Calculated properties

Tl3AlF6 (space group Fm-3m) was studied in r2SCAN, where its total magnetic moment per atom equals 0.00 μ_B/atom.